{"compound": "Ba₃Br₂Ga₂O₅", "space_group": "I4/mmm", "method": "r²SCAN+rVV10", "mass per unit volume [g/cm³]": 6.10, "energy above the lowest-energy combination of other phases [meV per atom]": 78, "E_coh [eV atom⁻¹]": 5.03}
{"compound": "zinc metaborate (ZnB₂O₄)", "space_group": "R3̄", "method": "DFT (r2SCAN)", "mass per unit volume [g/cm³]": 4.25, "E_coh [eV atom⁻¹]": 5.87, "observed": "ZnB2O4 (phase not stated): density 4.2 g/cm³ (single crystal)"}